Computed values

When Co2FeO4 (space group Imma) is calculated with DFT (r2SCAN), the volumetric mass density is 5.70 g/cm³, the formation energy ΔEcp relative to the most competing phases is 38 meV per atom and the E_coh per atom is 5.06 eV/atom.